DFT results

* SnWO₅ in C2, aluminum substituting for tin (AlSn), site fraction 1/4: DD-PBE0 (remark: doubtful) calculated largest energy gap near the Fermi level 1.939 eV
* ordered Si₀.₅Ge₀.₂₅Sn₀.₂₅ in Fmm2: HSE06 hybrid DFT calculated Eg 0.39 eV
* antiferroelectric KCN, (001) surface plane, 15.8 Å thick layer: HSE06 hybrid DFT ionization potential (IP) 7.43 eV
* Co2ZrSi2 in I4/mmm: HSE12s density of states within about 0.4 eV of the Fermi energy 0.288 states/eV per atom
* Cs₂ScTlI₆ in R3̄, selenium substituting for iodine (SeI), site fraction 1/18: TPSS net spin magnetisation per cell 1 μ_B, maximum local spin moment 0.335 μ_B
* ordered Sr₀.₅Ca₀.₅RhGe in P4mm: HSE06 hybrid DFT heat of formation -0.84 eV per atom
* Cu2CoGeS4 in I-42m, Al substituting for Ge, 1 in 4: r2SCAN meta-GGA (remark: not the ground state; doubtful: the moment doesn't fit the electron count, so bands are partly filled on this k-mesh) net spin magnetisation per cell 11.89 μ_B, maximum local spin moment 2.333 μ_B
* MgPtNiAl in F4̄3m, (110) surface plane, 4.3 Å thick layer: HSE06 hybrid DFT work function φ 4.04 eV
* HfTa₃Si₂ in Fmm2: HISS+SOC calculated Eg 0.00 eV
* Cs₇Fe₄F₁₅ in P2₁/c: PBE0 calculated E_gap (HOMO-LUMO) 4.005 eV, maximum local spin moment 3.566 μ_B
* ordered PtS₀.₄Se₀.₆Te in P3m1: OFR2 density of states within about 0.4 eV of the Fermi energy 0.331 states/eV per atom
* La₂Sc₂Sb₂P in I4/mmm, (100) surface plane, 7.2 Å thick layer: HSE06 hybrid DFT calculated Eg 0.00 eV